Computed values

tetragonal NbSi2Zr2 in P4/mbm, tetragonal (spin-orbit: if heavy) was studied in r²SCAN, where its r2SCAN square-wire resistivity ρ (w = 8 nm, T = 300 K, any SOC correction included) equals 39.2 μΩ-cm.
Within r²SCAN, MgZr4N5 in C2/m (spin-orbit: if heavy) is found to have a r2SCAN square-wire resistivity ρ (w = 8 nm, T = 300 K, any SOC correction included) of 29.8 μΩ-cm.
Within r²SCAN, orthorhombic nickel monosilicide (NiSi) in Pmmn, orthorhombic is found to have a r2SCAN square-wire resistivity ρ (w = 8 nm, T = 300 K, any SOC correction included) of 15.6 μΩ-cm, an electron Drude lifetime τ_D at T = 300 K from r2SCAN, with spin–orbit correction if any of 19.6 fs, a Ziman resistivity ρ_e-ph at T = 77 K (r²SCAN plus SOC correction, if any) of 1.24 μΩ-cm, an ω_p (r2SCAN + SOC correction, if any) of 5.10 eV, a phonon-limited TCR at 300 K (r2SCAN, including any SOC correction) of 0.385 % per K and a ratio of the resistivity along the least conductive direction to that along the most conductive of 1.65.
Within r²SCAN, tetragonal AsGeNi5 in P4/mmm, tetragonal is found to have a r2SCAN square-wire resistivity ρ (w = 8 nm, T = 300 K, any SOC correction included) of 37.8 μΩ-cm, an electron Drude lifetime τ_D at T = 300 K from r2SCAN, with spin–orbit correction if any of 16.3 fs, a Ziman resistivity ρ_e-ph at T = 77 K (r²SCAN plus SOC correction, if any) of 3.85 μΩ-cm, an ω_p (r2SCAN + SOC correction, if any) of 3.51 eV, a phonon-limited TCR at 300 K (r2SCAN, including any SOC correction) of 0.363 % per K and a ratio of the resistivity along the least conductive direction to that along the most conductive of 1.15.